crystal; case; functional; remark; E_ads of the molecule (negative = bound) [eV]
OH-terminated amorphous SiO2 (4.1 OH nm⁻²); "tetrakis(dimethylamido)hafnium adsorbed on a full inhibitor layer of acetic acid (bound by AcOH + OH* → C2H3O2* + H2O; 3.4 per nm²), less one molecule per cell,, simulation cell cross-section 1.45 nm²"; rev-vdW-DF2//r2SCAN+rVV10; "not checked against measurements; one patch of a glass that a learned potential made; the slab has a lower form"; -0.78
clean (0001) facet of Ru; "RuO4 adsorbed on a full inhibitor layer of N,N-dimethylaniline (bound by PhNMe2 → C8H10N* + ½ H2; 1.9 per nm²), less one molecule per cell,, simulation cell cross-section 1.57 nm²"; r2SCAN+rVV10; not checked against measurements; -4.78
OH-terminated amorphous HfO2 (6.7 OH nm⁻²); pinacolborane adsorbed, simulation cell cross-section 1.19 nm²; r2SCAN+rVV10; "not checked against measurements; includes a surface proton's move; one patch of a glass that a learned potential made"; -1.58
amorphous Si3N4, surface groups: 4.3 NH2/nm² + 4.3 NH/nm²; "MoCl5 adsorbed on a full inhibitor layer of acetylacetone (enol) (bound by Hacac + NH2* → C5H7O2* + NH3; 3.4 per nm²), less one molecule per cell,, simulation cell cross-section 1.16 nm²"; r2SCAN+rVV10; "not checked against measurements; one patch of a glass that a learned potential made; the slab has a lower form"; -1.51
OH-terminated amorphous TiO2 (4.1 OH nm⁻²); "H2O adsorbed on a full inhibitor layer of butylphosphonic acid (bound by BuPO3H2 + OH* → PC4H10O3* + H2O; 3.4 per nm²), simulation cell cross-section 1.46 nm²"; ωB97M-V//r2SCAN+rVV10; "r2SCAN+rVV10 missed its lab check on layers' densities and losses; one patch of a glass that a learned potential made"; -0.59
hydroxylated m-ZrO2(-111), bridging OH coverage 4.5 nm⁻²; "MoCl5 adsorbed on a full inhibitor layer of acetic acid (bound by AcOH + OH* → C2H3O2* + H2O; 4.5 per nm²), simulation cell cross-section 1.33 nm²"; HSE06-D3(BJ)//r2SCAN+rVV10; not checked against measurements; -0.88
clean (110) facet of Mo; "Mo(CO)6 adsorbed on a full inhibitor layer of hexanethiol (bound by HexSH → C6H13* + S* + ½ H2; 2.6 per nm²), simulation cell cross-section 1.54 nm²"; rev-vdW-DF2//r2SCAN+rVV10; not checked against measurements; -0.49
clean (110) facet of W; "MoCl5 adsorbed on a full inhibitor layer of 3-hexyne (bound by hexyne → C6H9* + ½ H2; 3.4 per nm²), less one molecule per cell,, simulation cell cross-section 1.48 nm²"; rev-vdW-DF2//r2SCAN+rVV10; not checked against measurements; -4.35
clean C54-TiSi2(001); MoF6 adsorbed, simulation cell cross-section 1.57 nm²; r2SCAN+rVV10; "not checked against measurements; a lower, reacted state exists; includes a rearrangement of the surface; the adsorbed molecule has a nearly broken bond; the slab has a lower form"; -4.51
clean (0001) facet of Co; bis(cyclopentadienyl)dihydridomolybdenum adsorbed, simulation cell cross-section 0.84 nm²; optB88-vdW//r2SCAN+rVV10; "not checked against measurements; crowded by its periodic images; the adsorbed molecule has a nearly broken bond"; -2.01
OH-terminated amorphous Al2O3 (7.2 OH nm⁻²); "MoCl5 adsorbed on a full inhibitor layer of butyltrihydroxysilane (bound by Si(nBu)(OH)3 + OH* → SiC4H11O3* + H2O; 3.6 per nm²), less one molecule per cell,, simulation cell cross-section 1.11 nm²"; HSE06-D3(BJ)//r2SCAN+rVV10; "not checked against measurements; includes a rearrangement of the surface; one patch of a glass that a learned potential made; the reference layer relaxed to a lower form; the slab has a lower form"; -1.39
amorphous MoO3 with 4.1 OH per nm² (a model of molybdenum's native oxide); MoO2Br2 adsorbed, 1.46 nm² cell; HSE06-D3(BJ)//r2SCAN+rVV10; "not checked against measurements; one patch of a glass that a learned potential made"; -0.84
bare TiN(100) surface; "MoO2Br2 adsorbed on a full inhibitor layer of aniline (bound by aniline → C6H6N* + ½ H2; 4.5 per nm²), less one molecule per cell,, simulation cell cross-section 1.78 nm²"; r2SCAN+rVV10; not checked against measurements; -3.92
OH-terminated amorphous Ta2O5 (4.7 OH nm⁻²); "H2O adsorbed on a full inhibitor layer of butylphosphonic acid (bound by BuPO3H2 + OH* → PC4H10O3* + H2O; 4.7 per nm²), simulation cell cross-section 1.27 nm²"; r2SCAN+rVV10; "this method missed its lab check on layers' densities and losses; one patch of a glass that a learned potential made; the reference surface relaxed to a lower form; the slab has a lower form"; -0.64
Cu2O(100) model of the Cu native oxide, with 5.6 bridging OH sites per nm²; dicarbonyl(cyclopentadienyl)(ethyl)ruthenium adsorbed, simulation cell cross-section 1.43 nm²; r2SCAN+rVV10; not checked against measurements; -0.84
clean (111) facet of Cu; MoOF4 adsorbed, simulation cell cross-section 0.88 nm²; rev-vdW-DF2//r2SCAN+rVV10; this method missed its lab check on desorption; -0.53
H-terminated Ge(100)-(2×1), one H per surface dimer atom; GeCl4 adsorbed, simulation cell cross-section 1.28 nm²; ωB97M-V//r2SCAN+rVV10; not checked against measurements; -0.48